When Ge5S5Se [P1, #1] is calculated with DFT-PBEsol, the mean bond length at the S site for 5-fold coordination is 2.597 Å.
When Ag2S3TeY2 [Cm, #8] is calculated with DFT-r2SCAN, the mean bond length at the S site for 5-fold coordination is 2.727 Å and the mean bond length at the Te site for 5-fold coordination is 2.947 Å.
We ran DFT-PBEsol on Ge5S6 [C2/m, #12] and found that its mean bond length at the S site for 5-fold coordination is 2.588 Å.